Calculated properties

## Ca₂Sc₃O₆ in C2/m
r2SCAN meta-GGA results
mean distance from the O site to its 5 nearest neighbours: 2.248 Å